Computed values

With r2SCAN+rVV10, we obtain for Au on the B site (Au_B) in h-BN (space group P63/mmc) a shortest Au–N separation, defect charge -2 of 2.16 Å and an off-centre displacement of the Au atom at charge -2 of 1.31 Å. Calculations on a Si atom (in SiH2; bonded to 2 H, and to 3 O of the surface) of reacted SiH2Cl2 (split into SiH2 (on O) and 2 × Cl (on Al)) on bare, unpassivated (0001) surface of the α polymorph of Al2O3 (0.73 nm⁻² coverage) with PBEsol ΔSCF on r2SCAN+rVV10 geometries (remark: not checked against measurements; other products may be lower) yield a ΔBE(Si 2p3/2) vs. Si bonded to 2 H and 2 Cl in SiH2Cl2(g) of -2.30 eV. Calculations on an As dangling bond (backed by two Ga and one As) with added H near the interface of Al2O3 on As-terminated GaAs(001) (1.2 Å into the GaAs from interface 2, the lower As-terminated (001) face of GaAs against Al2O3) with hybrid DFT (HSE06) (remark: one site in one model) yield a spin-only total magnetic moment of the supercell, charge state 0 of 0.00 μ_B. With r2SCAN+rVV10//rev-vdW-DF2, we obtain for HCOOH* → CHOH* + O* on Ru(0001) precovered with 9.8 CO/nm² (periodic surface cell of 1.02 square nanometres) (remark: not checked against measurements) a ΔEr (each adsorbed species calculated separately) of -0.02 eV. With DFT (r2SCAN), we obtain for a Ga atom (bonded to 5 O; 2.70 Å from the defect) at an O vacancy holding two H (charge +2; as one H on metal and a hydroxyl; the missing O was bonded to 1 In and 2 Ga; nearest metals Ga at 1.6 Å, Ga at 2.0 Å, In at 2.6 Å, Ga at 3.2 Å and Ga at 3.3 Å) in amorphous oxide with a metal composition of In:Ga:Zn = 1:4:1 (remark: such values missed their lab check; a learned potential made the glass) a gallium-71 quadrupolar coupling C_Q of -24.3 MHz and an EFG asymmetry parameter η of 0.17. With r2SCAN+rVV10, we obtain for the etch step *ReF + *F → ReF2(g) (the Re is an adatom, and takes F from the terrace) on Re(0001) with 1.0 F per nm² on its terrace (1.05 nm² cell) a Re-F separation at the saddle point (bond formed in the reaction) of 2.24 Å, a length of the shortest of 3 scissile Re-F bonds in the transition-state geometry of 2.11 Å, a Re–F separation at the saddle point (longest of 3 bonds broken in the reaction) of 3.82 Å and a lower bound on the imaginary frequency of the first-order saddle point of 85 1/cm. Calculations on an adlayer of atomic Br on Si-terminated tetragonal MoSi2(112) (1.24 nm² cell) with optB88-vdW//rev-vdW-DF2 (remark: not checked against measurements; the surface itself rearranges) yield an average formation energy per adsorbate at a coverage of 6.5 nm⁻², relative to gas-phase Br2 of -1.74 eV, an average formation energy per adsorbate at a coverage of 8.1 nm⁻², relative to gas-phase Br2 of -1.58 eV and an average formation energy per adsorbate at a coverage of 9.7 nm⁻², relative to gas-phase Br2 of -1.37 eV. With r2SCAN+rVV10, we obtain for the reaction SnCl4 → SnCl3* + Cl* on Ge(100)-(2×1) with two H per dimer, one on each dimer atom (1.28 nm² periodic slab model) (remark: this method missed its lab check on barriers; a lower path may exist) a ΔE‡ (from the adsorbed state) of 1.47 eV and an apparent activation energy relative to the separated reactants of 1.02 eV. With r2SCAN-D4//ωB97X-D3(BJ), we obtain for the gas-phase dissociation SeCl(OiPr) → SeCl + OiPr (remark: not checked against measurements) a bond dissociation energy at 0 K of 2.28 eV. With PW6B95-D3(BJ)//ωB97X-D3(BJ), we obtain for MoO2F2 + HCHO → Mo(HCOO)(OH)F2 (addition, gas phase) (remark: not checked against measurements) an enthalpy of the transition state at 298 K relative to the separated reactants for step 2 of 2 on the triplet pathway of 241.6 kJ/mol. Calculations on a Zn atom (bonded to 4 O; 3.64 Å from the defect) at an O vacancy holding one H (charge +1; as H on metal; the missing O was bonded to 1 Ga and 2 Zn; nearest metals Ga at 1.7 Å, Zn at 1.8 Å, Zn at 2.4 Å, Zn at 3.3 Å and Zn at 3.4 Å) in low-density amorphous structure of InGaZnO4 at 5.53 grams per cubic centimetre with LAK on r2SCAN geometries (remark: such values missed their lab check; a learned potential made the glass) yield a ⁶⁷Zn C_Q of 24.5 MHz. With binary-encounter-Bethe (BEB) theory on Hartree-Fock orbitals with an ωB97M-V threshold, we obtain for gaseous SnH2(PH3) (name: dihydrido(phosphine)tin) (remark: not checked against measurements) a Maxwellian electron-impact ionization rate coefficient at Te = 2 eV of 9.7e-16 m³/s, a Maxwellian electron-impact ionization rate coefficient at Te = 3 eV of 5.4e-15 m³/s, a Maxwellian electron-impact ionization rate coefficient at Te = 5 eV of 2.5e-14 m³/s and a Maxwellian electron-impact ionization rate coefficient at Te = 10 eV of 1e-13 m³/s. With PBE0-D3(BJ)//ωB97X-D3(BJ), we obtain for the gas-phase dissociative ionization e⁻ + HfCp2(OMe) → HfCp2⁺ + OCH3 + 2 e⁻ (remark: not checked against measurements) a reaction threshold energy from thermochemistry at 0 K of 10.13 eV. Calculations on the reaction SiH3Cl(g) → SiH2Cl* + H* (dissociative adsorption) at two neighbouring rebonded atoms at a step's foot (bare Si and bare Si) on adsorbate-free Si(001)-2×1 with SB steps in the rebonded configuration (4.73 nm² simulation cell) with RPBE//r2SCAN+rVV10 (remark: not checked against measurements; a structure isn't fully relaxed; its electronic state is in doubt; the steps were kept buckled, though a level form with spins is lower in some methods) yield a ΔE_rxn from the separated reactants to the product of -1.70 eV. With PBE0-D3(BJ) on r2SCAN+rVV10 geometries, we obtain for one Kr atom in organosilicate glass (SiCOH) with CH3/Si = 1/3 (Si30C10O55H30 model) (in one cell's bottleneck window, ringed by 11 silicon and 11 oxygen atoms, centered 1.21 Å from the nearest atom of the unperturbed matrix, closest approach 2.64 Å between krypton and hydrogen) (remark: not checked against measurements; the glass is a bond-switching model) an activation energy of permeability (peak of the lowest-barrier path across the glass, gas-phase reference) of 0.78 eV and an energy barrier for diffusion along the easiest path through the glass (highest point minus lowest-energy site) of 1.03 eV. Calculations on an O atom (bonded to 1 In, 1 Ga and 1 Zn; 3.61 Å from the defect) at an O vacancy holding one H (charge +1; as H on metal; the missing O was bonded to 2 In and 2 Zn; nearest metals Zn at 1.8 Å, Zn at 2.0 Å, In at 2.3 Å, In at 2.6 Å and Ga at 3.4 Å) in amorphous oxide with a metal composition of In:Ga:Zn = 2:1:1 with DFT (r2SCAN) (remark: such values missed their lab check; a learned potential made the glass) yield an oxygen-17 quadrupolar coupling C_Q of 5.30 MHz and an EFG asymmetry parameter η of 0.52.